According to DFT (r2SCAN), LiIrSc2 (Fm-3m, no. 225) (remark: without LO-TO splitting) has a top zone-centre optical mode of 400 1/cm.
According to MACE-MPA-0 (machine-learned potential), LiCuTa2O6 (R32, no. 155) has a mean atomic volume of 11.2 A^3/atom.
According to DFT-PBEsol, ordered Ta1.5Nb1.5Ga (Pmm2, no. 25) (-1% uniaxial strain parallel to [100]) has a mean atomic volume of 16.8 A^3/atom.
According to DFT-PBE, NiGa2O4 (R3m, no. 160) (+0.75% uniaxial strain parallel to [0001]) has a magnetic moment per atom of 0.00 Bohr magnetons per atom.
According to DFT-PBEsol, ordered Mg0.5Hg0.5S (R3m, no. 160) has a calculated min. direct gap of 0.624 eV.
At the revPBE level, 2H-CuAlO2 shows a calculated min. direct gap of 2.773 eV.
At the DFT-PBEsol level, Zr5Ge3 (P6_3/mcm, no. 193) (+2% uniaxial strain parallel to [0001]) shows a mean atomic volume of 19.6 A^3/atom.
At the DFT (r2SCAN) level, ordered Sc0.8In0.2N (Immm, no. 71) ((001) plane strained biaxially by +1.5%) shows a ΔE vs. the undeformed cell of 7.028 meV per atom and a mean in-plane stress σ∥ (positive = tensile) of 6.638 GPa.